{"formula": "Au14CuIn", "sg": "Amm2", "case": "neutral missing Au atom (V_{Au}) (site 4 of 7), 32-atom cell", "xc": "DFT (r2SCAN)", "N(E) within ~0.4 eV of E_F [states/eV per atom]": 0.282}